Simulation summary

Task: estimate the PBE result for the (010) surface of FeAsCl [Pmn21] (5.7 Å film) (remark: doubtful: it includes the strain energy of another functional's geometry).
Answer: E_surf 1.57 J m⁻²

Task: estimate the PBE result for the (100) surface of FeB-type TiSi [Pnma] (12.9 Å film) (remark: doubtful: it includes the strain energy of another functional's geometry).
Answer: E_surf 2.38 J m⁻²

Task: estimate the SevenNet-0 (machine-learned potential) result for SiGeO4(1 1 0) [I4_1md] (d_slab = 8.6 Å).
Answer: E_surf 0.82 J m⁻²

Task: estimate the PBEsol result for GeSiCSn(11-20) [P3m1] (d_slab = 3.7 Å).
Answer: E_surf 0.85 J m⁻²

Task: estimate the PBEsol result for InAlO3(11-20) [R3c] (d_slab = 7.7 Å).
Answer: E_surf 1.39 J m⁻²

Q: What does AM05 give for CsCl-type ruthenium aluminide(1 1 0) (d_slab = 4.2 Å)?
A: The E_surf is 2.78 J m⁻².

Q: What does MACE-MPA-0 (machine-learned potential) give for the (010) surface of brookite TiO2 [Pbca] (9.2 Å film)?
A: The E_surf is 0.74 J m⁻².
In experiments on TiO2 (brookite, Pbca), the mean surface energy is 1 J/m² (calorimetry).

Q: What does PBEsol give for the (110) surface of AgCuO4 [Imma] (6.1 Å film)?
A: The E_surf is 0.45 J m⁻².